Simulation summary

Within r²SCAN, a (011)-oriented orthorhombic Ru6AlSi5 surface (space group #71) (Si-terminated, with Ru and Al beneath and, on the other side, Ru-terminated, with Si, Ru, Si and Ru beneath) is found to have an average surface formation energy of 2.49 J m-2 and a tensile surface stress averaged over both faces and all in-plane directions of 1.9 N/m.
a (11-21)-oriented hexagonal Zr3NiRhPdAl3 surface (space group #174) (NiAl-terminated, with Zr beneath and, on the other side, RhPd-terminated, with 2 Zr beneath) was studied in r²SCAN, where its average surface formation energy equals 1.84 J m-2 and its tensile surface stress averaged over both faces and all in-plane directions equals 1.8 N/m.
Within HSE, a substitutional silicon impurity at the aluminum site complexed with a vacancy on the aluminum sublattice (SiAl–VAl) in AlAs (remark: Si_Al–v_Al can rearrange into a lower defect; v_Al can rearrange into a lower defect) is found to have a binding energy Eb (positive if bound) for Si_Al (q = +1) + V_Al (q = 0) ⇌ (Si_Al–V_Al) (q = +1) of 0.15 eV, a binding energy Eb (positive if bound) for Si_Al (q = +1) + V_Al (q = -1) ⇌ (Si_Al–V_Al) (q = 0) of 0.58 eV, a binding energy Eb (positive if bound) for Si_Al (q = +1) + V_Al (q = -2) ⇌ (Si_Al–V_Al) (q = -1) of 0.85 eV and a binding energy Eb (positive if bound) for Si_Al (q = +1) + V_Al (q = -3) ⇌ (Si_Al–V_Al) (q = -2) of 1.12 eV.
A substitutional niobium impurity at the zirconium site (NbZr) in monoclinic Pb3ZrTi2O9 (space group #8) was studied in DD-RSH-CAM, where its E(1+/0) - E_VBM equals 3.29 eV and its E_CBM - E(1+/0) equals 0.71 eV.
a (001)-oriented tetragonal AgIn5Te8 surface (space group #111) (terminated by a half-occupied layer of Ag, with 2 Te beneath) was studied in r²SCAN+rVV10, where its height of occupied surface states above the valence-band maximum (VBM) equals 0.11 eV and its mean of the two principal surface stresses (tension positive) equals 0.2 N/m.
a (20-1)-oriented monoclinic NiV4S8 surface (space group #12) (terminated by a half-occupied layer of Ni, with S, 2 S, S and 3 V beneath, from the bulk band edges) was studied in r²SCAN, where its CBM depth below vacuum equals 5.18 eV.
Within HSE, a (10-1)-oriented monoclinic Bi2Se3 surface (space group #11) (Se-terminated, with Se and Bi beneath, from the bulk band edges) is found to have a CBM depth below vacuum of 4.34 eV.
Within HSE, orthorhombic TaRhS4 (space group #31) is found to have a calculated band gap of the monolayer of 1.11 eV.
Within r²SCAN with HSE06 band edges, a substitutional phosphorus impurity at the silicon site (PSi) in orthorhombic ZnSiN2 (under the most favorable growth conditions for the defect) is found to have a defect formation energy at mid-gap of 0.26 eV.
Within r²SCAN, the (110) surface of AlN (space group Fm-3m) (ending in AlN over AlN) is found to have a shift of the outer Al atoms toward the vacuum, relative to the slab midplane of -0.14 Å and a shift of the outer N atoms toward the vacuum, relative to the slab midplane of -0.04 Å.
Within r²SCAN+rVV10 with HSE06 band edges, a substitutional scandium impurity at the magnesium site (ScMg) in zinc-blende MgSe (under the most favorable growth conditions for the defect) (remark: further charges may be stable) is found to have a defect formation energy at the valence band maximum (q = +1) of -1.74 eV.
a (112)-oriented tetragonal Ba4P2O surface (space group #139) (terminated by a half-occupied layer of Ba, with Ba beneath) was studied in r²SCAN+rVV10, where its mean of the two principal surface stresses (tension positive) equals 0.4 N/m.
Within r²SCAN, a small electron polaron in tetragonal Cu2AlBSe4 (space group #82) (remark: no self-trapped carrier was found) is found to have an energy gain upon self-trapping of 0.00 eV.
A hafnium interstitial (Hf_i) in distorted perovskite CaHfS3 was studied in DD-RSH-CAM (remark: further charges may be stable), where its E(4+/3+) - E_VBM equals 1.76 eV, its E_CBM - E(4+/3+) equals 0.82 eV, its E(3+/2+) - E_VBM equals 1.95 eV, its E_CBM - E(3+/2+) equals 0.63 eV, its E(2+/1+) - E_VBM equals 2.27 eV and its E_CBM - E(2+/1+) equals 0.30 eV.
Within r²SCAN, a (010)-oriented monoclinic HfZr2C3 surface (space group #12) (HfZrC2-terminated, with Zr2C2 beneath) is found to have a shift of the outer Zr atoms toward the vacuum, relative to the slab midplane of -0.12 Å, a shift of the outer Hf atoms toward the vacuum, relative to the slab midplane of -0.17 Å and a shift of the outer C atoms toward the vacuum, relative to the slab midplane of -0.08 Å.
A hole trapped by its own lattice distortion in tetragonal SrZnAsF (space group #129) was studied in r²SCAN (remark: no self-trapped carrier was found), where its energy gain upon self-trapping equals 0.00 eV.